crystal; symmetry; method; result
ScMnSi; P-62m; r²SCAN; "average second-order on-site IFC of Sc atoms 122 N/m; average second-order on-site IFC of Mn atoms 121 N/m; average second-order on-site IFC of Si atoms 145 N/m"
YPtP; P-6m2; r²SCAN; "average second-order on-site IFC of Y atoms 94 N/m; average second-order on-site IFC of Pt atoms 147 N/m; average second-order on-site IFC of P atoms 159 N/m"
SrMg2Sb2; P-3m1; r²SCAN+rVV10; "average second-order on-site IFC of Sr atoms 59 N/m; average second-order on-site IFC of Mg atoms 70 N/m; average second-order on-site IFC of Sb atoms 97 N/m"
chalcopyrite InAlAs2; I-42d; r²SCAN+rVV10; "average second-order on-site IFC of In atoms 136 N/m; average second-order on-site IFC of Al atoms 158 N/m; average second-order on-site IFC of As atoms 166 N/m"
ZnGeSe2; P3m1; r²SCAN+rVV10; "average second-order on-site IFC of Zn atoms 95 N/m; average second-order on-site IFC of Ge atoms 73 N/m; average second-order on-site IFC of Se atoms 106 N/m"
ordered Ba0.5Sr0.5Te0.5Se0.5; R3m; r²SCAN+rVV10; "average second-order on-site IFC of Ba atoms 68 N/m; average second-order on-site IFC of Sr atoms 63 N/m; average second-order on-site IFC of Te atoms 68 N/m; average second-order on-site IFC of Se atoms 59 N/m"
strontium selenogallate; Cccm; r²SCAN+rVV10; "average second-order on-site IFC of Sr atoms 57 N/m; average second-order on-site IFC of Ga atoms 162 N/m; average second-order on-site IFC of Se atoms 118 N/m"
CaTaAsO6; P-31c; r²SCAN; "average second-order on-site IFC of Ca atoms 103 N/m; average second-order on-site IFC of Ta atoms 523 N/m; average second-order on-site IFC of As atoms 546 N/m; average second-order on-site IFC of O atoms 247 N/m"
copper selenate; Pnma; r²SCAN; "average second-order on-site IFC of Cu atoms 187 N/m; average second-order on-site IFC of Se atoms 870 N/m; average second-order on-site IFC of O atoms 259 N/m"
BaTbAgTe3; Cmcm; r²SCAN+rVV10; "average second-order on-site IFC of Ag atoms 55 N/m; average second-order on-site IFC of Ba atoms 51 N/m; average second-order on-site IFC of Tb atoms 86 N/m; average second-order on-site IFC of Te atoms 84 N/m"
LaNiO2(O2); P-1; r²SCAN+U; "average second-order on-site IFC of La atoms 153 N/m; average second-order on-site IFC of Ni atoms 426 N/m; average second-order on-site IFC of O atoms 209 N/m"
NaAgF4; I4/mcm; r²SCAN; "average second-order on-site IFC of Na atoms 44 N/m; average second-order on-site IFC of Ag atoms 491 N/m; average second-order on-site IFC of F atoms 127 N/m"
SmScSi; I4/mmm; r²SCAN; "average second-order on-site IFC of Sm atoms 93 N/m; average second-order on-site IFC of Sc atoms 90 N/m; average second-order on-site IFC of Si atoms 93 N/m"
CaNiGa2; Cmcm; r²SCAN; "average second-order on-site IFC of Ca atoms 71 N/m; average second-order on-site IFC of Ni atoms 113 N/m; average second-order on-site IFC of Ga atoms 95 N/m"
BaAlGeH; P3m1; r²SCAN; "average second-order on-site IFC of Ba atoms 78 N/m; average second-order on-site IFC of Al atoms 139 N/m; average second-order on-site IFC of Ge atoms 111 N/m; average second-order on-site IFC of H atoms 65 N/m"
La13Gd3O24; C2; r²SCAN; "average second-order on-site IFC of La atoms 202 N/m; average second-order on-site IFC of Gd atoms 211 N/m; average second-order on-site IFC of O atoms 118 N/m"